Calculated properties

Fm-3m Al(110) on Amm2 La4O4Se3(100)
functional: r²SCAN+rVV10
shortest nearest-neighbour distance across the interface: 1.77 angstrom
interface dipole barrier: 0.0109 eV

Xe(111) [Fm-3m] covered by Ta2GaC(0001) [P6_3/mmc]
functional: r²SCAN+rVV10
shortest nearest-neighbour distance across the interface: 4.18 angstrom
interface dipole barrier: 0.488 eV

LaTaO4(100) [P2_1/c] covered by Zr(0001) [P6_3/mmc]
functional: r²SCAN+rVV10
shortest nearest-neighbour distance across the interface: 2.15 angstrom
interface dipole barrier: 2.06 eV

SnO2(110) [P4_2/mnm] covered by BaAu2P4(001) [Fddd]
functional: r²SCAN+rVV10
shortest nearest-neighbour distance across the interface: 1.66 angstrom

Pnnm CrB4(101) on Fd-3m ZnAl2O4(100)
functional: r²SCAN+rVV10
shortest nearest-neighbour distance across the interface: 1.47 angstrom
interface dipole barrier: -0.0428 eV

Sr4P2O(101) [I4/mmm] covered by Ta(110) [Im-3m]
functional: r²SCAN+rVV10
shortest nearest-neighbour distance across the interface: 2.56 angstrom
interface dipole barrier: 3.84 eV

BaHBr(001) [P4/nmm] covered by TiN(100) [Fm-3m]
functional: r²SCAN+rVV10
shortest nearest-neighbour distance across the interface: 3.14 angstrom
interface dipole barrier: -0.136 eV

InGaO3(0001) [P6_3/mmc] covered by TaB2(10-11) [P6/mmm]
functional: r²SCAN+rVV10
shortest nearest-neighbour distance across the interface: 1.44 angstrom
interface dipole barrier: -0.178 eV

Si(111) [Fd-3m] covered by Mo2GaC(0001) [P6_3/mmc], coincidence cell 3
functional: r²SCAN+rVV10
shortest nearest-neighbour distance across the interface: 2.44 angstrom
interface dipole barrier: 0.472 eV

LiC(011) [Immm] covered by HfSiS(001) [P4/nmm]
functional: r²SCAN+rVV10
shortest nearest-neighbour distance across the interface: 2.51 angstrom
interface dipole barrier: 0.544 eV

AlGaN2(010) [Pmc2_1] [wurtzite (10-10)] covered by Ta2C(10-10) [P-3m1]
functional: r²SCAN+rVV10
shortest nearest-neighbour distance across the interface: 1.96 angstrom
interface dipole barrier: 0.204 eV

Sb2Te3(0001) [R-3m] covered by YMg(110) [Pm-3m]
functional: r²SCAN+rVV10
shortest nearest-neighbour distance across the interface: 2.62 angstrom
interface dipole barrier: -0.544 eV

LaInO3(110) [Pnma] covered by Au(111) [Fm-3m]
functional: r²SCAN+rVV10
shortest nearest-neighbour distance across the interface: 2.20 angstrom
interface dipole barrier: 1.42 eV

P63/mmc Cr2AlC(0001) on Aea2 Si2CN4(100)
functional: r²SCAN+rVV10
shortest nearest-neighbour distance across the interface: 1.99 angstrom
interface dipole barrier: -0.0771 eV

P21/c MoO2(100) on R-3m LiCoO2(0001), fit 2
functional: r²SCAN+rVV10
shortest nearest-neighbour distance across the interface: 1.88 angstrom
interface dipole barrier: 2.01 eV

AlN(10-10) [P6_3mc] covered by Ru(10-10) [P6_3/mmc], coincidence cell 2
functional: r²SCAN+rVV10
shortest nearest-neighbour distance across the interface: 2.02 angstrom
interface dipole barrier: 0.587 eV

HgCdTe2(001) [P-4m2] [zincblende (100)] covered by Au(100) [Fm-3m]
functional: r²SCAN+rVV10
shortest nearest-neighbour distance across the interface: 2.80 angstrom
interface dipole barrier: 0.813 eV

ScNiBi(110) [F-43m] covered by C(110) [Fd-3m]
functional: r²SCAN+rVV10
shortest nearest-neighbour distance across the interface: 2.09 angstrom

Fm-3m NdTe(100) on Fm-3m MgO(100)
functional: r²SCAN+rVV10
shortest nearest-neighbour distance across the interface: 3.31 angstrom
interface dipole barrier: 0.460 eV

YTaO4(010) [P2/c] covered by Ti2AlC(0001) [P6_3/mmc]
functional: r²SCAN+rVV10
shortest nearest-neighbour distance across the interface: 2.02 angstrom
interface dipole barrier: 0.743 eV

BaMg2As2(0001) [P-3m1] covered by VB(010) [Cmcm], coincidence cell 2
functional: r²SCAN+rVV10
shortest nearest-neighbour distance across the interface: 2.47 angstrom
interface dipole barrier: 1.17 eV

CaHCl(001) [P4/nmm] covered by Ir3Si(001) [I4/mcm]
functional: r²SCAN+rVV10
shortest nearest-neighbour distance across the interface: 2.54 angstrom
interface dipole barrier: 0.835 eV

Bi4Si3O12(100) [I-43d] covered by Al(111) [Fm-3m], coincidence cell 3
functional: r²SCAN+rVV10
shortest nearest-neighbour distance across the interface: 1.78 angstrom
interface dipole barrier: -0.120 eV

Rb2PtS2(011) [Immm] covered by TiW(110) [Fd-3m] [bcc (110)]
functional: r²SCAN+rVV10
shortest nearest-neighbour distance across the interface: 2.35 angstrom
interface dipole barrier: 2.96 eV